{"compound": "PbSnSeTe", "space_group": "P4/mmm", "method": "PET-OMat-S (machine-learned potential)", "formation energy [eV per atom]": -0.39}
{"compound": "Co2HfSi", "space_group": "P4/mmm", "method": "MACE-MPA-0 (machine-learned potential)", "formation energy [eV per atom]": -0.48}
{"compound": "AgCuTa2S4", "space_group": "P3m1", "system": "1 + 1 superlattice", "method": "vdW-DF-cx", "formation energy [eV per atom]": -0.98}
{"compound": "BiLiTe2", "space_group": "I4_1/amd", "method": "PET-OMat-S (machine-learned potential)", "elastic tensor component C11 [GPa]": 83.71, "elastic tensor component C12 [GPa]": 12.43, "elastic tensor component C13 [GPa]": 10.64, "elastic tensor component C33 [GPa]": 52.84, "elastic tensor component C44 [GPa]": -6.20, "highest Γ-point phonon frequency of the simulation cell [cm⁻¹]": 159.2}